Experiment gives Rb2Te (phase not stated) an electron affinity of 0.5 eV. Calculations on an anti-PbCl2-type Rb₂Te(010) slab (11.0 Å film) with GGA-PBEsol yield an electron affinity χ of 1.67 eV.
Calculations on a Ba₂YO₃F(100) slab [P4/nmm] (10.8 Å film) with r2SCAN+D3(BJ) yield an electron affinity χ of 0.73 eV.
With r2SCAN+SOC, we obtain for a BaZnP(110) slab [C2/m] (11.7 Å film) an electron affinity χ of 2.29 eV.
Calculations on the (11-20) surface of KBaSb [P63/mmc] (11.9 Å film) with MS2 yield an electron affinity χ of 2.18 eV.
With r2SCAN+D3(BJ), we obtain for a 2D sheet of B₇N₄P₃ [Cm] (1 layer) an electron affinity χ of 2.88 eV.
With PBEsol+D3(BJ), we obtain for a SrH₄N₂(001) slab [I4₁/amd] (5.5 Å film) an electron affinity χ of 1.63 eV.
Calculations on a TiSiC₂(100) slab [P4̄m2] (14.3 Å film) with HSE06 hybrid DFT yield an electron affinity χ of 3.54 eV.
Calculations on the (010) surface of Si2GeN4 [P21/m] (7.4 Å film) with rSCAN yield an electron affinity χ of 4.76 eV.